beta-gallia (space group C2/m, no. 12), pair made of an Al atom occupying a Ga lattice site and a Si atom occupying a Ga lattice site, charge +1, on the Ga site with 6 O at 1.94 to 2.07 Å and the Ga site with 4 O at 1.84 to 1.87 Å, atom: Si with 4 O at 1.65 to 1.66 Å, part of the defect | r2SCAN meta-GGA | ground-state q<sub>Bader</sub>(Si) 3.20 e
elementary step CH<sub>3</sub>CHC* + * → CH<sub>2</sub>CHC* + H* on Rh(111) | rev-vdW-DF2 | C-H bond length in the transition state (breaking bond) 1.55 Å | magnitude of the TS imaginary frequency with the slab atoms held fixed 858 1/cm | q<sub>Bader</sub>(ads) at the TS -0.29 e | zero-point energy contribution to the forward activation barrier -0.14 eV
amorphous InGaZnO4 (cooled at 270 K/ps), Zn atom (neighbours O at 1.93, 1.96, 2.17 and 2.38 Å; H at 1.66 Å; nearest metal In at 2.65 Å; 1.66 Å from the defect) at an O vacancy holding one H (charge -1; as H on metal; the missing O was bonded to 1 In, 1 Ga and 1 Zn; nearest metals Zn at 1.6 Å, In at 2.0 Å, Ga at 2.5 Å, Zn at 3.1 Å and Zn at 3.5 Å) | r²SCAN ΔSCF (remark: not checked against measurements; a learned potential made the glass; it may ionize in a larger cell; metals trap two of the electrons, and in HSE06 such forms are almost never as stable as charge +1; includes a lasting rearrangement of the glass; without the cell's charged background, about 0.2 eV higher per unit of positive charge) | Zn 2p BE shift vs. mean Zn BE of the defect-free film 0.23 eV
decomposition of chemisorbed or physisorbed CCN to surface-bound C2 and N on Ni/Si-terminated NiSi(111) | harmonic transition-state theory on r²SCAN+rVV10//rev-vdW-DF2 (remark: the same calculation in rev-vdW-DF2 missed its lab check on barriers) | log10 of the forward rate constant in s⁻¹ at 200 °C -4.7 | log10 of the forward rate constant in s⁻¹ at 300 °C -1.5 | log10 of the forward rate constant in s⁻¹ at 400 °C 0.8 | log10 of the reverse rate coefficient in s⁻¹ per surface site at 300 °C, for unit coverages of the reacting species 1.0